At the LAK with a full core hole on r²SCAN geometries level, the O atom (of those within 4 Å) whose 1s level changes most at an O vacancy (charge 0) in amorphous In-Ga-Zn oxide (In:Ga:Zn = 4:1:1) (remark: such values missed their lab check; a learned potential made the glass; some sites may ionize in a larger cell; some sites aren't minima in HSE06; some sites include a lasting rearrangement of the glass) shows a shift in the centre of gravity of the O K-edge absorption with respect to the same atom in the absence of the defect, mean across 12 sites of -0.09 eV, a ΔE_centroid (O K-edge XAS, same atom with defect minus without, min over 12 sites) of -0.35 eV, a shift in the center of gravity of the O K-edge absorption spectrum relative to the same atom in the defect-free structure, highest value among 12 sites of 0.18 eV and a 1σ width of the distribution of O K-edge absorption centroid shifts over 12 sites of 0.19 eV.
According to LAK with a full core hole on r²SCAN geometries, the O atom (of those within 4 Å) whose 1s level changes most at an O vacancy (charge +2) in amorphous mixed oxide of indium, gallium and zinc in the atomic proportions 1:1:2 (remark: such values missed their lab check; a learned potential made the glass; some sites aren't minima in HSE06; most sites include a lasting rearrangement of the glass) has a shift in the centre of gravity of the O K-edge absorption with respect to the same atom in the absence of the defect, mean across 16 sites of -0.04 eV, a ΔE_centroid (O K-edge XAS, same atom with defect minus without, min over 16 sites) of -0.24 eV, a shift in the center of gravity of the O K-edge absorption spectrum relative to the same atom in the defect-free structure, highest value among 16 sites of 0.36 eV and a 1σ width of the distribution of O K-edge absorption centroid shifts over 16 sites of 0.18 eV.